Simulation summary

HSE06 ΔSCF on r2SCAN+rVV10 geometries run on amorphous InGaZnO4 with 6.9 OH per nm², Al atom (in C2H6Al; bonded to 2 C, and to 2 O of the surface) of the adsorbed product of the step O-H* + AlMe3 → O-AlMe2* + CH4, coverage 0.86 per nm² (remark: its lab check passed, but had no case like this; one small patch, and a learned potential made the glass; the surface is metastable, as it has a lower form; its calibration, in a metal, may not carry over; the product may have lower forms) finished: BE(Al 2p3/2) relative to E_vac of the surface prior to adsorption (single-line experimental calibration) = 77.46 eV
PBEsol ΔSCF on r2SCAN+rVV10 geometries run on amorphous Al2O3 with 7.2 OH per nm², surface Al atom (bonded to 5 O, and to F of the adsorbate; 2.0 Å below the adsorbate-free surface's top heavy atom) beside intact adsorbed SiMe3F, coverage 0.90 per nm² (remark: its lab check passed, but had no case like this; one small patch, and a learned potential made the glass; the surface is metastable, as it has a lower form; its calibration, in a metal, may not carry over) finished: BE(Al 2p3/2) relative to E_vac of the surface prior to adsorption (single-line experimental calibration) = 79.81 eV
r2SCAN ΔSCF on r2SCAN+rVV10 geometries run on bare (110) face of RuAl, surface Al atom (bonded to 6 Ru and 3 Al, and to S of the adsorbate; level with the adsorbate-free surface's top heavy atom) beside intact adsorbed COS, θ = 1.00 nm⁻² (remark: its lab check passed, but had no case like this; its calibration, in a metal, may not carry over; at best metastable, as a reacted form is lower) finished: Al 2p3/2 core-electron binding energy (CEBE) from E_F on a scale anchored to one measured line = 72.15 eV
r2SCAN ΔSCF on r2SCAN+rVV10 geometries run on bare NiAl(110), surface Al atom (bonded to 6 Ni and 2 Al, and to F of the adsorbate; 0.2 Å above the adsorbate-free surface's top heavy atom; one of 2 alike) beside intact adsorbed TaF5, coverage 1.08 per nm² (remark: its lab check passed, but had no case like this; its calibration, in a metal, may not carry over) finished: Al 2p3/2 core-electron binding energy (CEBE) from E_F on a scale anchored to one measured line = 72.96 eV